Calculated properties

[hybrid DFT (HSE06)] Sc3Au3Zn2Sn (Amm2) (remark: doubtful: the cell and its end members may not have kept one structure): energy of mixing from ScAuSn and ScAuZn in the P-62m structure = -43.78 meV/atom